| Formula | Space group | Functional | Remark | Mixing energy relative to Pt and Ru in the Fm$\bar{3}$m structure [meV/atom] |
|---|---|---|---|---|
| RuPt | P4/mmm | PBEsol | doubtful | 14.96 |
| RuPt$_{3}$ | Pm$\bar{3}$m | PET-OMat-S (machine-learned potential) | - | 41.11 |